Simulation summary

Ge2MnSe4 in R-3m (at 1 GPa) was studied in SOGGA, where its density of states within about 0.2 eV of the Fermi level equals 0.435 states/eV per atom, its spin polarisation near the Fermi level equals 40.95 % and its largest spin moment on one atom equals 3.463 μB.
AgAuCl4 (silver tetrachloroaurate) in C2/c ((001)-plane biaxial strain: -1%) was studied in HSE06+D3(BJ) (remark: without LO-TO splitting), where its highest zone-center phonon frequency equals 367 cm⁻¹.
Si3Ge in C2/m was studied in GFN1-xTB (tight binding), where its volume equals 22.6 Å³ per atom.
Within GGA-PBEsol, SrSnO3 (strontium stannate) in Cmcm (+0.8% [100] uniaxial strain) (remark: without LO-TO splitting) is found to have a highest zone-center phonon frequency of 653 cm⁻¹.
Within r²SCAN, AgBiS2 (silver bismuth sulfide) in P-4m2 (cell parameters taken from AgInS2) is found to have a lowest optical phonon at the zone centre (negative if imaginary) of -69.65 cm⁻¹.
Within r2SCAN+D3(BJ), InGa2AlSb4 in P3m1 is found to have a formation energy of -0.18 eV per atom.
Within r²SCAN, YZr2Ni in P4mm is found to have a lattice constant a of 3.248 Å, a lattice constant c of 8.262 Å, a density of 6.288 g/cm³ and a mean distance to the nearest neighbour of 2.878 Å.
chalcopyrite silver aluminum telluride (+0.8% [110] uniaxial strain) was studied in PET-OMAD-S (machine-learned potential), where its energy relative to the unstrained cell equals 0.241 meV/atom and its uniaxial stress, positive in tension equals 0.332 GPa.